At the PBEsol level, Au3Sc2Y in P4/mmm shows an average volume per atom of 20 Å³/atom. According to MACE-MPA-0 (machine-learned potential), Pd2Si3Ge in Pn-3m has an elastic modulus C11 of 146.9 GPa, an elastic modulus C12 of 111.0 GPa and an elastic modulus C44 of 0.00 GPa. At the rVV10 level, C10H4F2O2S in Pnma shows a VRH shear modulus G of 5.61 GPa, a Young's modulus E in the Hill approximation of 14.97 GPa and a Poisson's ratio (Voigt–Reuss–Hill average) of 0.334. According to HSE06, PbTi4SiN2 in P-6m2 (remark: without LO-TO splitting) has a highest optical phonon frequency at Γ of 573 1/cm. At the SevenNet-l3i5 (machine-learned potential) level, Ge5SSe3Te in R3m (at 4 GPa) shows an average volume per atom of 22 Å³/atom. According to r2SCAN+D3(BJ), V3NbSe6Te2 in P3m1 has a spin polarisation of the electronic states near the Fermi level of 1.41 % and a largest single-site spin moment (m_max) of 1.224 μB. At the G0W0+BSE level, C4H9NO2Te in P-1 shows an exciton binding energy (lowest direct state) of 1.726 eV, an optical gap (lowest bright exciton) of 3.355 eV and a refractive index n at 589 nm with electron-hole interaction of 1.780. According to r2SCAN, PtFeBaO6 in P-31c has a formation energy of -1.4 eV atom⁻¹. According to r2SCAN, CaGeTe2O8 in R-3m has a formation energy of -1.3 eV atom⁻¹. According to r2SCAN, Hg2Cd2MgSe5 in I-4m2 (+0.8% (001) biaxial strain) has an average volume per atom of 29 Å³/atom. According to r2SCAN, BiCaBaBr in R-3m has a formation energy of -1.7 eV atom⁻¹. According to r2SCAN, AgTi2 in I4/mmm (uniaxial [001] strain of -2.25%) has an average volume per atom of 17 Å³/atom. At the PBEsol+DMFT level, CrTi2MoN4 in R3m shows a calculated bandgap energy of 0.0 eV. At the LDA level, FeTlH6 in R-3 (remark: not the ground state) shows an electronic DOS in a window of about ±0.2 eV centered on the Fermi energy of 0.847 states/eV per atom, a spin polarisation of the electronic states near the Fermi level of -85.45 % and a largest single-site spin moment (m_max) of 1.720 μB. According to rVV10, C26H12F6N2S4 in P-1 has a formation energy of -0.3 eV atom⁻¹. At the HSEsol level, Mg7S5Se2 in R-3m shows a calculated direct gap Eg,dir of 3.788 eV. At the r2SCAN level, Ba2NiPdO6 in R3 shows a calculated direct gap Eg,dir of 0.928 eV. According to RS-DDH, MnBeSe2 in I-42d has a calculated direct gap Eg,dir of 3.465 eV, a largest single-site spin moment (m_max) of 4.399 μB and a median optical excitation energy of 7.003 eV. According to r2SCAN+rVV10, ZnCdSeTe in R3m has a calculated direct gap Eg,dir of 0.349 eV. At the PBEsol level, SnCdS in P3m1 (+1.2% (0001) biaxial strain) shows an average volume per atom of 23 Å³/atom. According to WC, CoMo2Ge in F-43m has an electronic DOS in a window of about ±0.2 eV centered on the Fermi energy of 0.732 states/eV per atom, a mean carrier speed at the Fermi energy of 2.776 10⁵ m/s, a spin polarisation of the electronic states near the Fermi level of 59.42 % and a largest single-site spin moment (m_max) of 0.729 μB. According to PBEsol, dimagnesium germanide in Pnma (-0.8% (001) biaxial strain) has an electronic DOS in a window of about ±0.4 eV centered on the Fermi energy of 0.223 states/eV per atom, an energy difference ΔE with respect to the unstrained lattice of 0.932 meV per atom and an average of the two in-plane principal stresses (tension taken as positive) of -0.907 GPa. According to PBEsol, HgZnMg4As4 in P3m1 (uniaxial [0001] strain of -1.5%) has an average volume per atom of 20 Å³/atom. According to LDA, cadmium(II) selenide in P63/mmc (NiAs-type input structure) has an incompressibility of 79 GPa. In the lab, CdSe (P63mc) shows a bulk modulus of 53 GPa. At the HSE06 level, Sn2Ge3Se2Te3 in Imm2 (uniaxial [001] strain of +3%) shows a calculated direct gap Eg,dir of 0.281 eV, an energy difference ΔE with respect to the unstrained lattice of 1.969 meV per atom and a longitudinal stress in uniaxial tension (+) or compression (−) of 0.717 GPa. At the SG4 level, Rb2AsGeH in P21/m shows a lowest ω_opt(Γ) (< 0 if imaginary) of 38.09 1/cm. According to r2SCAN, PtZnF6 in R-3 has a conduction-band effective mass of 2.62 m_0. According to vdW-DF2, ZrNb2ReS8 in P3m1 has a calculated bandgap energy of 0.0 eV. At the r2SCAN level, Ni4In in Immm (spin-paired calculation) shows an electronic DOS in a window of about ±0.4 eV centered on the Fermi energy of 1.434 states/eV per atom and a total energy relative to the FM-initialised calculation of 42.74 meV per Ni atom. According to evGW@r2SCAN, matlockite-type CaFCl has a calculated bandgap energy of 10.2 eV. According to r2SCAN+D3(BJ), CaSbTe3 in R-3 has a mass density of 4.964 g/cm³, a mean nearest-neighbour (NN) spacing of 2.816 Å, a lattice constant a of 7.493 Å, a cell length c of 22.48 Å and an average first-shell bond length around the Te site of 2.719 Å. At the PBEsol level, chalcopyrite cadmium tin diphosphide in I-42d (shear strain of +5.4% between the [110] and [001] directions) (remark: doubtful: the gap is so narrow that the bands may be inverted) shows a conduction-band effective mass of 0.04 m_0. Measurements on unstrained CdSnP2 (chalcopyrite, I-42d) find an electron mass of 0.036 m_e (300 K).